Q: What does r²SCAN+rVV10 give for K2TlNpS4 (potassium thallium neptunium sulfide) [P2/m]?
A: The NN Np–S separation is 2.55 angstrom, the NN Tl–S separation is 3.00 angstrom and the NN K–S separation is 3.08 angstrom.

Q: What does r²SCAN+U give for Cu3O6S [P21]?
A: The NN S–O separation is 1.46 angstrom and the NN Cu–O separation is 1.87 angstrom.

Task: estimate the r2SCAN result for the V-Mn-Rh-Ga compound VMnRh4Ga2 [P4/mmm].
Answer: NN Rh–Ga separation 2.59 angstrom, NN V–Rh separation 2.59 angstrom and NN Mn–Rh separation 2.63 angstrom

Task: estimate the r2SCAN result for BaCaAgZn [Amm2].
Answer: NN Ag–Zn separation 2.69 angstrom, NN Ca–Zn separation 3.15 angstrom and NN Ba–Zn separation 3.45 angstrom

Q: What does r2SCAN give for Ca5Al2P6 (calcium aluminum phosphide) [Pbam]?
A: The closest P–P contact distance is 2.26 angstrom, the NN Al–P separation is 2.36 angstrom and the NN Ca–P separation is 2.89 angstrom.

Q: What does r²SCAN+rVV10 give for ZnInF5·7H2O [P-1]?
A: The NN O–H separation is 0.97 angstrom, the NN H–F separation is 1.60 angstrom, the NN Zn–O separation is 2.03 angstrom and the NN In–F separation is 2.06 angstrom.

Task: estimate the r²SCAN+rVV10 result for Cs2RbAgCl5 [Cmc21].
Answer: NN Ag–Cl separation 2.46 angstrom, NN Rb–Cl separation 3.26 angstrom and NN Cs–Cl separation 3.36 angstrom

Task: estimate the r²SCAN+U+rVV10 result for CsCrVI6 (cesium chromium vanadium iodide) [P312].
Answer: NN Cr–I separation 2.76 angstrom, NN V–I separation 2.84 angstrom and NN Cs–I separation 3.78 angstrom

Task: estimate the r²SCAN+rVV10 result for C36H38N4O2 [C2].
Answer: NN H–N separation 1.03 angstrom, NN C–H separation 1.08 angstrom, NN C–N separation 1.29 angstrom, NN C–O separation 1.36 angstrom and closest C–C contact distance 1.38 angstrom

Q: What does r2SCAN give for BaZnGaF7 [P21/c]?
A: The NN Ga–F separation is 1.86 angstrom, the NN Zn–F separation is 1.99 angstrom and the NN Ba–F separation is 2.60 angstrom.

Task: estimate the r²SCAN+U result for CrSnF5 (chromium tin fluoride) [Immm].
Answer: NN Cr–F separation 1.89 angstrom and NN Sn–F separation 2.29 angstrom

Task: estimate the r2SCAN result for La2Pt4ZnAs3 (lanthanum platinum zinc arsenide) [P-4m2].
Answer: NN Pt–As separation 2.47 angstrom, NN Pt–Zn separation 2.52 angstrom and NN La–Pt separation 3.30 angstrom

Q: What does r²SCAN+U give for MnBO3 [P-1]?
A: The NN B–O separation is 1.37 angstrom and the NN Mn–O separation is 1.91 angstrom.

Q: What does r2SCAN give for the Ca-Y-Mg compound CaY3Mg8 [P3m1]?
A: The closest Mg–Mg contact distance is 2.96 angstrom, the NN Y–Mg separation is 3.50 angstrom and the NN Ca–Mg separation is 3.57 angstrom.

Task: estimate the r²SCAN+rVV10 result for C6H12N2O8S2 [P-1].
Answer: NN H–O separation 1.00 angstrom, NN H–N separation 1.03 angstrom, NN C–H separation 1.08 angstrom, closest C–C contact distance 1.38 angstrom and NN O–S separation 1.45 angstrom

Q: What does r2SCAN give for Y6Ni2S (yttrium nickel sulfide) [P21/c]?
A: The NN Y–S separation is 2.67 angstrom and the NN Y–Ni separation is 2.74 angstrom.